At the HSE level, the (11-20) surface of ZrCuSn (P63mc) (4.4 Å film) (remark: doubtful: it includes the strain energy of another functional's geometry) shows an E_surf of 1.34 J/m².

At the PET-MAD-S 1.6 (machine-learned potential) level, rhombohedral MoSiC₂ (112̄0) (R3m) (7.7 Å film) shows an E_surf of 2.08 J/m².

According to r2SCAN+D3(BJ), hexagonal PtAs (101̄0) (P6₃/mmc) (10.1 Å film) (remark: doubtful: it includes the strain energy of another functional's geometry) has an E_surf of 0.97 J/m².

According to r²SCAN, tetragonal YRuSb₂ (100) (P4/nmm) (13.0 Å film) has an E_surf of 1.13 J/m².

At the r2SCAN+rVV10 level, tetragonal ordered W₀.₈Mo₀.₂ (100) (I4/m) (10.6 Å film) shows an E_surf of 4.28 J/m².

According to BEEF-vdW, orthorhombic Mg₅La₆Ag (010) (Cmmm) (16.5 Å film) (remark: doubtful: it includes the strain energy of another functional's geometry) has an E_surf of 0.92 J/m².

According to GGA-PBEsol, rhombohedral Ba₂Pt₆GeAs (112̄0) (R3̄m) (13.4 Å film) has an E_surf of 0.95 J/m².

At the HISS level, the (100) surface of IrCo7Ni2 (C2/m) (12.5 Å film) (remark: doubtful: it includes the strain energy of another functional's geometry) shows an E_surf of 2.25 J/m².

According to PBEsol+U+SOC, trigonal BaCoO₂ (101̄0) (P3₁21) (6.6 Å film) (remark: doubtful: it includes the strain energy of another functional's geometry) has an E_surf of 0.79 J/m².

According to PET-OMAD-S (machine-learned potential), tetragonal LaRu₂SiAs (100) (I4mm) (6.3 Å film) has an E_surf of 1.81 J/m².

According to r²SCAN, tetragonal Y₃Ag₂In (101) (P4/mmm) (3.4 Å film) has an E_surf of 1.25 J/m².

At the SevenNet-0 (machine-learned potential) level, monoclinic Sr₂O₅I (100) (C2) (9.1 Å film) shows an E_surf of 0.94 J/m².

At the DFT-LDA level, the (110) surface of monoclinic AlNbO4 (C2/m) (7.2 Å film) (remark: doubtful: it includes the strain energy of another functional's geometry) shows an E_surf of 1.10 J/m².

According to vdW-DF-C09, the (100) surface of WPtNi2 (I-4m2) (5.5 Å film) (remark: doubtful: it includes the strain energy of another functional's geometry) has an E_surf of 3.45 J/m².

At the PET-OMat-S (machine-learned potential) level, tetragonal Sc₅RhGa₄ (101) (P4/mmm) (12.9 Å film) shows an E_surf of 1.26 J/m².

According to mBEEF, rhombohedral BaMgAuZn (112̄0) (R3m) (9.4 Å film) (remark: doubtful: it includes the strain energy of another functional's geometry) has an E_surf of 0.66 J/m².

At the HSE level, the (110) surface of Cd2SPo (I-42d) (8.9 Å film) shows an E_surf of 0.24 J/m².

According to r2SCAN+rVV10, trigonal K₂MgCoH₆ (112̄0) (P3̄m1) (11.5 Å film) has an E_surf of 0.35 J/m².

At the HSE level, rhombohedral SrNiCuSi (112̄0) (R3m) (6.1 Å film) (remark: doubtful: it includes the strain energy of another functional's geometry) shows an E_surf of 1.17 J/m².

At the HSE12s level, the (010) surface of Sr3InAlSi2 (Imm2) (4.8 Å film) (remark: doubtful: it includes the strain energy of another functional's geometry) shows an E_surf of 0.72 J/m².

At the r2SCAN+SOC level, orthorhombic CdHg₂S₃ (100) (Imm2) (6.2 Å film) (remark: doubtful: it includes the strain energy of another functional's geometry) shows an E_surf of 0.35 J/m².

According to DFT-LDA, the (100) surface of IrPt4Pd3 (I4/mmm) (9.7 Å film) (remark: doubtful: it includes the strain energy of another functional's geometry) has an E_surf of 2.68 J/m².

At the HSE12s level, orthorhombic MgNiSi (010) (Pnma) (7.9 Å film) (remark: doubtful: it includes the strain energy of another functional's geometry) shows an E_surf of 1.47 J/m².

At the vdW-DF2 level, tetragonal NiCu₂Al (100) (I4/mmm) (7.0 Å film) (remark: doubtful: it includes the strain energy of another functional's geometry) shows an E_surf of 1.19 J/m².